Simulation summary

Crystal  Space group  Theory  Volume per atom [A^3/atom]
Zr3MoCN3  P4/mmm  HSE06  11.5
Ag6CdGa  P4/mmm  r²SCAN+SOC  17.4